Calculated properties

Q: What does DFT (r2SCAN) give for the (101) surface of CaAuSi (Imm2) (ending in Ca over 2 Au)?
A: The work function is 2.45 eV.

Task: estimate the DFT (r2SCAN) result for a (100)-oriented MnCo2Ga3 surface (#123) (terminated by a half layer of MnCo2, with 3 Ga beneath).
Answer: work function 4.17 eV

Task: estimate the r2SCAN+rVV10 result for a (010)-oriented Y2GaTe surface (#63) (Te-terminated, with Y beneath).
Answer: work function 3.57 eV

Q: What does DFT (r2SCAN) give for a (001)-oriented Pd5AlSi surface (#123) (terminated by 2 Pd, with Si beneath)?
A: The work function is 4.79 eV.

Task: estimate the DFT (r2SCAN) result for a (11-20)-oriented NaLi2Ru6O12 surface (#174) (O-terminated, with O and O beneath).
Answer: work function 6.06 eV

Q: What does DFT (r2SCAN) give for a (110)-oriented Sr2AgCuO4 surface (#123) (AgCuO2-terminated, with O beneath)?
A: The work function is 5.72 eV.

Task: estimate the DFT (r2SCAN) result for a (0001)-oriented Sc3HfAl8 surface (#160) (Sc-terminated, with Al, Sc, 3 Al and Sc beneath).
Answer: work function 3.58 eV

Task: estimate the DFT (r2SCAN) result for the (100) surface of Ti3ZnC (Pm-3m) (ending in Ti2C over TiZn).
Answer: work function 4.32 eV

Task: estimate the DFT (r2SCAN) result for a (001)-oriented Sm3Ir surface (#62) (Ir-terminated, with Sm beneath).
Answer: work function 3.20 eV

Task: estimate the DFT (r2SCAN) result for a (021)-oriented NpSi surface (#63) (Np-terminated, with Si beneath).
Answer: work function 2.66 eV

Q: What does DFT (r2SCAN) give for a (001)-oriented NdRh2Ge2 surface (#139) (Ge-terminated, with 2 Rh beneath)?
A: The work function is 4.60 eV.

Q: What does DFT (r2SCAN) give for a (001)-oriented Sr2Zn4Ga3Sn surface (#115) (Zn-terminated, with GaSn beneath)?
A: The work function is 3.76 eV.

Task: estimate the DFT (r2SCAN) result for a (10-11)-oriented ordered W0.25Mo0.75 surface (#166) (terminated by 2 Mo, with WMo beneath).
Answer: work function 4.08 eV

Task: estimate the DFT (r2SCAN) result for the (013) surface of Sc3Mg4Al (Immm) (ending in Sc over Sc and Mg).
Answer: work function 3.38 eV

Q: What does DFT (r2SCAN) give for a (011)-oriented Sc3GeS2 surface (#71) (terminated by a half layer of Sc, with S, Sc and Ge beneath)?
A: The work function is 2.13 eV.

Q: What does DFT (r2SCAN) give for a (102)-oriented CaSiP2 surface (#92) (P-terminated, with 3 Ca (out of Ca3Si), CaSi (out of Ca3Si) and P beneath)?
A: The work function is 4.16 eV.

Task: estimate the DFT (r2SCAN) result for a (10-11)-oriented CrN surface (#187) (N-terminated, with Cr beneath).
Answer: work function 4.72 eV

Task: estimate the DFT (r2SCAN) result for the (103) surface of Sc2Mg2Ag (I4/mmm) (ending in Sc over Mg).
Answer: work function 3.60 eV

Task: estimate the DFT (r2SCAN) result for the (110) surface of Nb5Bi (Cmmm) (ending in Bi over Nb).
Answer: work function 4.25 eV

Measurements on Nb3B4 (Immm) find a work function of 3.89 eV (298 K).
Q: What does DFT (r2SCAN) give for a (101)-oriented Nb3B4 surface (#71) (B-terminated, with Nb and B beneath)?
A: The work function is 4.26 eV.

Task: estimate the DFT (r2SCAN) result for a (110)-oriented Mn5Fe3 surface (#65) (MnFe-terminated, with Fe beneath).
Answer: work function 3.91 eV

Task: estimate the DFT (r2SCAN) result for a (021)-oriented Ba3Ag surface (#63) (Ba-terminated, with Ag beneath).
Answer: work function 2.34 eV

Task: estimate the DFT (r2SCAN) result for a (100)-oriented Sr3Ir4In4 surface (#217) (terminated by a half layer of Sr, with 2 Ir beneath).
Answer: work function 2.51 eV

Task: estimate the DFT (r2SCAN) result for a (100)-oriented V6GaSi surface (#200) (V-terminated, with V2Si beneath).
Answer: work function 3.62 eV

Task: estimate the DFT (r2SCAN) result for a (100)-oriented HfCuGe surface (#62) (Hf-terminated, with Hf beneath).
Answer: work function 3.76 eV

Q: What does DFT (r2SCAN) give for a (101)-oriented Pd5TlAs surface (#123) (Pd-terminated, with Pd and TlAs beneath)?
A: The work function is 4.43 eV.

Q: What does DFT (r2SCAN) give for a (001)-oriented Zr3C2O surface (#12) (terminated by 3 Zr, with 3 C beneath)?
A: The work function is 4.52 eV.

Q: What does DFT (r2SCAN) give for a (102)-oriented LaSiP3 surface (#14) (La-terminated, with P beneath)?
A: The work function is 4.53 eV.

Q: What does DFT (r2SCAN) give for a (001)-oriented SrLa3Cr4O12 surface (#8) (O-terminated, with Cr2O2, O and La2O2 beneath)?
A: The work function is 4.82 eV.

Q: What does DFT (r2SCAN) give for the (10-11) surface of LuBiO2 (R-3m) (ending in half a plane of Bi over O)?
A: The work function is 4.05 eV.

Q: What does DFT (r2SCAN) give for the (0001) surface of TiW2AlC2 (P63/mmc) (ending in W over C)?
A: The work function is 5.02 eV.

Task: estimate the r2SCAN+rVV10 result for the (0001) surface of La2Al2I (P63/mmc) (ending in half a plane of I over La).
Answer: work function 3.35 eV